{"formula": "Hg4As6O11", "sg": "C2/c", "case": "gap: HSE06, wavelength: 225, period: 100, width: 30, height: 150", "xc": "Meep, on r²SCAN+rVV10 with the gap of HSE06", "WGP ER (λ = 225 nm) [dB]": 28.9, "wire-grid polarizer transmittance at 225 nm [%]": 41}